Calculated properties

crystal & system & functional & Ge Bader charge q (ground state) [e] & Bader charge difference Δq of Ge (defective minus pristine crystal) [e] \\
\hline
Ge & As$_{Ge}$–As$_{Ge}$ center, at the measured lattice, charge 0, atom: Ge with 3 Ge at 2.44 to 2.46 Å and 1 As at 2.47 Å, 2.5 Å from the defect & r²SCAN & 0.10 & 0.10 \\